Computed values

D019 PtCo3 by DFT (LDA) -> magnetization M 1.4 μB/atom
Sc3Hf3MnTe2 (P-62m) by hybrid DFT (HSE06) (remark: doubtful: it includes the strain energy of another functional's geometry) -> formation energy from the elements -0.5 eV per atom